DFT results

formula & space group & system & functional & remark & result & experiment \\
\hline
Nb$_{5}$CuAl$_{4}$ & P4/mmm & +1.6% biaxial strain in the (110) plane & r2SCAN & - & theoretical band gap E$_{g}$ 0.00 eV & - \\
Co$_{2}$TiSi$_{2}$ & I4/mmm & - & PET-OMat-S (machine-learned potential) & without LO-TO splitting & highest phonon wavenumber at q = 0 (without LO–TO splitting) 528 1/cm & - \\
MgCdZnSnS$_{4}$ & I$\bar{4}$ & - & PET-OMAD-S (machine-learned potential) & - & average volume per atom 24.3 Å3/atom & - \\
NbSnS$_{2}$Se$_{2}$ & P$\bar{3}$m1 & - & HSE06+D3(BJ) & - & theoretical band gap E$_{g}$ 0.00 eV & - \\
CuAl & Pm-3m & on the lattice of NiAl & PET-OMat-S (machine-learned potential) & - & G$_{Hill}$ 36.59 GPa; Young's modulus E in the Hill approximation 103.0 GPa; single-crystal elastic constant C11 193.3 GPa; single-crystal elastic constant C12 182.3 GPa; single-crystal elastic constant C44 97.02 GPa; Voigt-Reuss-Hill Poisson ratio ν$_{VRH}$ 0.408 & unstrained CuAl (body-centred orthorhombic): Young's modulus 138 GPa \\
SrPtPb & P6$_{3}$/mmc & - & WC & - & theoretical band gap E$_{g}$ 0.00 eV & - \\
Tl$_{2}$PuCl$_{6}$ & P$\bar{3}$m1 & - & r2SCAN & - & highest spin magnetic moment among all atomic sites 3.860 Bohr magnetons & - \\
rutile (TiO$_{2}$) & - & - & r2SCAN & - & direction-averaged hole mass m$_{h}$ (harmonic mean) 2.567 m_0; highest Gamma-point phonon wavenumber of the calculated cell 811.6 1/cm & TiO2 (anatase, I41/amd): hole mass 0.8 m_e \\